First-principles data

MgSnSbBi (R3m, rhombohedral) by HISS+SOC → density of states within about 0.2 eV of the Fermi level 0.101 states/eV per atom
Sr3Sc2O5Te (P4/mmm) by HSE06 → energy of formation -3.10 eV per atom
Ti2Ru3Bi2 (R3m), on the lattice of Ti2Ru3Sb2 by mTASK → computed smallest direct gap 0.709 eV
ZrAu (P4/mmm, tetragonal) by LDA (VWN) → density of states within about 0.2 eV of the Fermi level 1.111 states/eV per atom, mean Fermi velocity 5.115 10⁵ m/s
BaNa2Y (P4/mmm, tetragonal), at the lattice parameters of BaCa2Y by r²SCAN → resistivity times mean free path, ρλ (in the basal plane) 18.83 10⁻¹⁶ Ω m², resistivity times mean free path, ρλ (along c) 18.21 10⁻¹⁶ Ω m²
La5YAu4In2 (I4mm) by PET-OMat-S (machine-learned potential) → bulk modulus 60 GPa
Mn3Pb (Pm-3m, cubic) by SevenNet-0 (machine-learned potential) (remark: not the ground state) → volume 16.7 Å³ per atom
MoWO5 (I4mm) by HSE06 → lowest optical phonon at the zone centre (negative if imaginary) 67.04 cm⁻¹
SnSi5C6 (P3m1), -1.6% biaxial strain in the (0001) plane by TASK → computed smallest direct gap 2.988 eV
Ag4TiTe4 (I-42m, tetragonal), biaxial ε∥ = -3%, (110) plane by PET-OMAD-S+D3(BJ) (machine-learned potential) → energy relative to the unstrained cell 11.65 meV/atom, mean in-plane stress, positive in tension -2.411 GPa
AlSiCN (P3m1, trigonal), pressure: 4 GPa by G0W0+BSE → refractive index at 589 nm with excitons 2.462
TiTa2Mo (Immm, orthorhombic) by LDA → density of states within about 0.4 eV of the Fermi level 1.173 states/eV per atom
AgAlSe2 (P-4m2, tetragonal) by evGW0@PBEsol → computed band gap 1.75 eV [experimental value: AgAlSe2 (chalcopyrite, I-42d): band gap = 2.55 eV]
CsLiCdO2 (C2/m, monoclinic) by HSE06 → computed band gap 2.89 eV
SnSi3 (P2/m) by PBEsol → elastic Debye temperature 399.4 K
HfSn2GeO8 (Cmm2, orthorhombic) by MACE-MPA-0 (machine-learned potential) → energy of formation -2.24 eV per atom